Simulation summary

MACE-MPA-0 (machine-learned potential) predicts that VNbN₂ in P3m1 (remark: doubtful: it relaxed to a cell whose proportions differ from the given one's by over 8%) has an elastic constant C44 of 40.43 GPa, a Poisson's ratio (Hill average) of 0.403, a longitudinal speed of sound in a polycrystal of 6.132 km/s, a transverse speed of sound in a polycrystal of 2.469 km/s and an elastic Debye temperature of 365.0 K.
HSE06@PBE gives LaSi2NbO8 in I-4m2 a calculated smallest direct gap of 4.479 eV.
PET-OMat-S (machine-learned potential) predicts that HgMnTe₂ in R3m (remark: not the ground state) has a shear modulus (Hill average) of 12.45 GPa, a Young's modulus (Hill average) of 33.39 GPa, an elastic constant C11 of 56.05 GPa, an elastic constant C12 of 27.41 GPa, an elastic constant C13 of 22.90 GPa and an elastic constant C33 of 56.14 GPa.
PBE0 predicts that N substituting for O (next to 2 Ti) in HfTiO4 in Pmc21 (12.5% N) has a net spin moment of the cell of 1 μB and a largest spin moment on one atom of 0.611 μB.
DFT (r2SCAN) gives a molybdenum-for-niobium substitution in Nb₂CP MAX phase (substitution level 1/16) a substitution energy of 1.41 eV.
MS2 predicts that ordered Sn₀.₅Ge₀.₅S₂ in P3m1 (remark: doubtful: it includes the strain energy of another functional's geometry) has a formation energy of -0.38 eV per atom.
DFT (r2SCAN) gives the (100) surface of Si4C in I-4m2 (7.0 Å film) (remark: doubtful: the cells may differ in a second way, such as a distortion that only some of them made, so their differences needn't come from the stated change) a work function of 4.86 eV.
DFT-LDA gives the (010) surface plane of Ge₂BiSbTe₅ in Cm (slab thickness = 9.1 Å) (remark: doubtful: the cell's symmetry or starting geometry may have kept it from a lower structure) an electron affinity of 4.71 eV.
DFT (PBE) gives the (100) surface plane of Y₃LaP₄ in I4/mmm (slab thickness = 11.6 Å) an ionization potential of 3.93 eV.
hybrid DFT (HSE06) gives N substituting for C in SiC in Imm2 (under +2.25% of biaxial strain in the (110) plane, 6.25% N) (remark: doubtful) a net spin moment of the cell of 0.250 μB and a largest spin moment on one atom of 0.009 μB.
DFT (PBEsol) gives the (010) surface plane of AlGa₂N₃ in Immm (slab thickness = 4.2 Å) an ionization potential of 4.65 eV.
MACE-MPA-0 (machine-learned potential) predicts that TaMo2ReS8 in Imm2 (remark: doubtful: it includes the strain energy of another functional's geometry) has a formation energy of -0.78 eV per atom.
r2SCAN+D3(BJ) gives Al3PAs2 in P3m1 a calculated widest gap near the Fermi level of 1.729 eV and a calculated gap between filled and empty levels of 1.729 eV.
r2SCAN+rVV10 predicts that a nanosheet of Ti₂Te₂P in R3̄m (2 ML) has a work function of 5.06 eV.
DFT-LDA gives Sb₂Te₃ in R3̄m (remark: doubtful: it includes the strain energy of another functional's geometry) a formation energy of -0.11 eV per atom. As measured, it has a formation enthalpy of -56.5 kJ/mol (rhombohedral, 298 K).
MACE-MPA-0 (machine-learned potential) predicts that a neutral Ti interstitial in BaTiO3 in C2221 (30-atom cell, from the pure elements) has a formation energy of 2.87 eV.
DFT (PBE) predicts that the (100) surface plane of Al₄Ti in C2/m (slab thickness = 10.9 Å) has a work function of 4.43 eV.
DFT (PBEsol) gives the (100) surface plane of Ga₃As₂Sb in Imm2 (slab thickness = 4.1 Å) a mean distance to the nearest neighbour of 2.452 Å, a distance between the film's outermost nuclei of 2.953 Å and a shortest distance between two atoms of 2.415 Å.
vdW-DF-cx predicts that a neutral molybdenum vacancy (site 2 of 2) in Mo₂WS₆ in Cm (27-site supercell) (remark: doubtful: the moment doesn't fit the electron count, so bands are partly filled on this k-mesh) has a net spin moment of the cell of 0.539 μB and a largest spin moment on one atom of 0.080 μB.
EAM (force field) gives the (110) surface plane of L10 AgAu in P4/mmm (slab thickness = 12.3 Å) a surface energy of 1.04 J/m².
PBE+D3(BJ) predicts that a nanosheet of NiClI in R3m (2 ML) has a mean distance to the nearest neighbour of 2.531 Å, a height between the outermost atoms of 8.907 Å and a mean spacing of the layers of 6.082 Å.
SevenNet-l3i5 (machine-learned potential) predicts that InGa3P2As2 in Cm has a formation energy of -0.34 eV per atom.
DFT (PBE) predicts that ordered Cs₁.₅K₀.₅Se₃ in Cm has a bulk modulus of 10 GPa.
DFT-LDA gives a sheet of 2H-WSSe in P63mc (2 layers) (remark: doubtful) an ionization potential of 4.63 eV.
DFT (r2SCAN) gives neutral lithium on the titanium site in TiLiO₂ in I4₁/amd (32-site supercell) a density of states within about 0.4 eV of the Fermi level of 0.264 states/eV per atom.
DFT (PBEsol) predicts that the (100) surface plane of PdPtGeSi in Pmn2₁ (slab thickness = 5.4 Å) has a density of states within about 0.2 eV of the Fermi level of 0.467 states/eV per atom.
DFT (PBE) gives the (112̄0) surface plane of Zn₂Cu₅ in R3̄m (slab thickness = 6.6 Å) a work function of 4.30 eV.
DFT (PBEsol) gives the (110) surface plane of LaB₆ in Pm3̄m (slab thickness = 11.7 Å) a surface energy of 3.03 J/m².
DFT (PBE) predicts that the (100) surface plane of Cu2Sb-type AlMnGe (slab thickness = 3.8 Å) has a net magnetic moment of 1.00 μB per atom.
DFT-LDA gives the (110) surface of GeSiO4 in C2221 (15.2 Å film) an electron affinity of 4.77 eV.
DFT-LDA gives an arsenic-for-selenium substitution (site 3 of 3) in Mo₃TiSe₃Te₅ in P3m1 (substitution level 1/9) a substitution energy of 1.17 eV.
MACE-MPA-0 (machine-learned potential) gives IrCo₂Mn₃Ge₆ in Cmmm a bulk modulus of 141 GPa.